Calculated properties

r2SCAN with half a core hole run on amorphous InGaZnO4 of low density (5.53 g/cm³), O atom (neighbours Ga at 1.88 Å (which has 4 O), In at 2.01 Å (4 O), Zn at 2.05 Å (4 O)), defect-free, quenched sample 7, 1 eV broadening, energy scale calibrated to ZnO's measured peak (remark: not checked against measurements; a learned potential made the glass) finished: O K-edge XAS peak cross-section (1st of 4 peaks) = 0.46 Mb, O K-edge XANES peak height (absolute cross section, 2nd of 4 peaks) = 0.89 Mb, maximum cross-section of the 3rd of 4 peaks in the O K-edge absorption spectrum = 1.12 Mb, cross section at the 4th of 4 maxima in the O K-edge XANES = 0.46 Mb